DFT results

At the DFT (PBE) level, ZrTiN2 in R-3m shows a density of states within about 0.2 eV of the Fermi energy of 0.406 states/eV per atom and a mean magnitude of the group velocity on the Fermi surface of 6.692 10⁵ m/s. At the optB88-vdW level, W2SSe3 in P3m1 shows a volume of 20.7 A^3/atom.